compound & symmetry & lab value & functional & result \\
\hline
NaGa$_2$H$_7$ & P2$_1$ & - & HSE06 & calculated energy band gap 6.22 eV \\
SbO$_2$ & P4$_2$/mnm & Sb2O4 (phase not stated): formation enthalpy = -895.81 kJ/mol (298 K) & r2SCAN & ΔH$_f$ -1.21 eV per atom \\
CoNbO4 & I41md & - & HSE06 & calculated energy band gap 3.28 eV \\
Tl2AuSbSe3 & P213 & - & r²SCAN+rVV10 & volume per atom 29.7 Å3/atom \\
Fr$_2$Rb$_2$OBr$_2$ & I4/mmm & - & r²SCAN+rVV10 & ΔH$_f$ -1.63 eV per atom \\
Na2OsTaO6 & C2/m & - & r²SCAN+rVV10 & volume per atom 11.3 Å3/atom \\
Fe$_8$As & R$\bar{3}$ & - & r2SCAN & ΔH$_f$ -0.04 eV per atom \\
AgAuS & P2$_1$/m & - & a fit to the RPA's screening (on r²SCAN's bands) & inverse screening radius 1.29 Å⁻¹ \\
Zn$_2$GaPN$_4$ & I$\bar{4}$2m & - & r2SCAN & ΔH$_f$ -0.55 eV per atom \\
Mn5Ga4Al & P4/mmm & - & r2SCAN & calculated energy band gap 0.00 eV \\
SrIF & P4/nmm & - & rev-vdW-DF2 & calculated difference between the minimum direct gap and the fundamental band gap of the freestanding monolayer 0.05 eV; depth of the highest occupied state below the vacuum level in an isolated layer 6.88 eV; vacuum-level shift from one side of a freestanding layer to the other 0.00 eV; calculated band gap shift of the free-standing single layer relative to the bulk 0.17 eV; total magnetic moment per area of an isolated single layer 0 μB per nm² \\
SrMo$_2$O$_7$ & C2/c & - & r2SCAN & shear modulus μ 12.6 GPa; Young's modulus 33.9 GPa \\